Computed values

[DFT (PBE)] rhombohedral Bi (space group R3̄m, #166) (remark: without LO-TO splitting): highest phonon wavenumber at q = 0 (without LO–TO splitting) = 101 cm^-1; vs experimental value: highest zone-centre phonon 90 cm⁻¹ (rhombohedral, single crystal, 300 K, Raman scattering)
[DFT (PBE)] ScAlGaN₃ (space group P3m1, #156): enthalpy of formation = -1.17 eV/atom
[r2SCAN meta-GGA] CaSc₂Sn₂ (space group P4mm, #99): harmonic average of the effective mass of holes over crystal directions = 0.590 m_0
[DFT (PBE)] PbZn₂PBi (space group P4mm, #99): volumetric mass density = 7.229 g/cm³, average nearest-neighbor distance = 2.726 Å, lattice constant a = 4.050 Å, lattice parameter c = 8.094 Å, mean Bi-site bond distance (CN = 4) = 2.835 Å
[r2SCAN meta-GGA] LiScF₄ (space group R3̄m, #166) (remark: doubtful): electron effective mass m* = 7.87 m_0
[PET-OMat-S (machine-learned potential)] Nb₄AlC₃ MAX phase, -1.5% uniaxial strain along [1-100]: strain energy E_s = 3.018 meV atom⁻¹, stress along the uniaxial loading direction (positive for tension) = -4.905 GPa
[HSE06@PBE] BaSrNCl (space group R3m, #160): calculated energy gap = 2.57 eV
[DFT (PBE)] KCuF₂ (space group P4/mmm, #123) (remark: doubtful): DOS within ~0.2 eV of E_F = 0.179 states/eV per atom
[DFT (PBE)] GaS, sheet: valence band maximum below the vacuum level = 6.30 eV
[DFT (PBEsol)] Ga2Al2NSb3 (space group Pm): volumetric mass density = 5.037 g/cm³, average nearest-neighbor distance = 2.296 Å, lattice constant a = 6.615 Å, b-axis length = 4.020 Å, lattice parameter c = 7.100 Å, lattice parameter β (conventional cell) = 90.81 deg
[DFT (PBEsol)] B₂SbAs (space group P4̄m2, #115): elastic constant C33 = 230.6 GPa, elastic constant C44 = 119.4 GPa, Voigt-Reuss-Hill Poisson ratio ν_VRH = 0.170, H_V (empirical estimate) = 15.35 GPa, longitudinal acoustic velocity (polycrystalline average) = 6.660 km/s, speed of sound (shear waves, polycrystal) = 4.200 km/s
[DFT-LDA] AuCu3-type YIn₃ (remark: without LO-TO splitting): highest phonon wavenumber at q = 0 (without LO–TO splitting) = 172 cm^-1
[DFT (PBEsol)] HfZrSe3Te, sheet (remark: doubtful): DOS within ~0.2 eV of E_F = 0.143 states/eV per atom
[MACE-MPA-0 (machine-learned potential)] CdB₂ZrO₆ (space group R3̄, #148), +2% biaxial strain in the (0001) plane: strain energy E_s = 7.214 meV atom⁻¹, avg. in-plane stress (+ = tension) = 5.026 GPa
[r2SCAN meta-GGA] Sn₂Si₇C (space group P1, #1), +2.4% biaxial strain in the (001) plane, other dimensions held: strain energy E_s = 13.81 meV atom⁻¹, avg. in-plane stress (+ = tension) = 4.397 GPa
[rev-vdW-DF2] Ti4Si3Ge (space group P2/m): enthalpy of formation = -0.50 eV/atom